First-principles data

When a regular C-C bond with added S near the interface of SiO2 on the polar faces of 4H-SiC (model 4) (1.1 Å into the 4H-SiC from interface 1, the Si face, (0001), of 4H-SiC against SiO2) is calculated with TASK (remark: one site in one model; one charge is only metastable; the defect moves or rebonds away from this site; the same calculation in HSE06 missed its lab check), the +2/+1 CTL referenced to the 4H-SiC VBM is -0.07 eV, the +2/0 CTL referenced to the 4H-SiC VBM is -0.25 eV, the +1/0 CTL referenced to the 4H-SiC VBM is -0.42 eV, the 0/-1 CTL referenced to the 4H-SiC VBM is 4.19 eV and the 0/-2 CTL referenced to the 4H-SiC VBM is 3.65 eV.